Computed values

Q: What does DFT-r2SCAN give for Cu$_{3}$TiZn (Cmcm, No. 63)?
A: The shear modulus is 49 GPa and the Young's modulus is 133 GPa.

Q: What does r2SCAN+rVV10 give for Tb2PdGe2 (C2/m)?
A: The shear modulus is 57 GPa and the Young's modulus is 144 GPa.

Q: What does DFT-r2SCAN give for ZrTi3As2 (I4mm)?
A: The shear modulus is 71 GPa and the Young's modulus is 182 GPa.

Q: What does r2SCAN+rVV10 give for InSZr$_{3}$ (Cmcm, No. 63)?
A: The shear modulus is 52 GPa and the Young's modulus is 137 GPa.

Task: estimate the DFT-r2SCAN result for Ca2Hg7 (P-3m1).
Answer: shear modulus 6 GPa and Young's modulus 17 GPa

Task: estimate the DFT-r2SCAN result for Cu$_{2}$HgS$_{3}$SnTe (Cm, No. 8).
Answer: shear modulus 23 GPa and Young's modulus 61 GPa

Task: estimate the DFT-PBEsol result for IrSb (P63/mmc).
Answer: shear modulus 65 GPa and Young's modulus 174 GPa

Task: estimate the DFT-r2SCAN result for orthorhombic Er$_2$B$_4$C (Immm).
Answer: shear modulus 139 GPa and Young's modulus 329 GPa

Task: estimate the DFT-r2SCAN result for (NH4)2NaInF6 (Fm-3m).
Answer: shear modulus 24 GPa and Young's modulus 62 GPa

Task: estimate the r2SCAN+rVV10 result for Pd4Zn (R-3m).
Answer: shear modulus 62 GPa and Young's modulus 167 GPa

Task: estimate the DFT-r2SCAN result for Na$_{2}$O$_{5}$Os (P2$_{1}$/c, No. 14).
Answer: shear modulus 20 GPa and Young's modulus 52 GPa

Q: What does r2SCAN+rVV10 give for Hf$_{6}$NSc (C2/c, No. 15)?
A: The shear modulus is 73 GPa and the Young's modulus is 182 GPa.